First-principles data

| Compound | Functional | Bond dissociation enthalpy at 298 K [kJ/mol] | Reaction entropy at 298 K and 1 bar [J/(mol K)] |
|---|---|---|---|
| gas-phase reaction Se(iBu)2 → Se(iBu) + iBu | PBE0-D3(BJ) | 263.9 | 201 |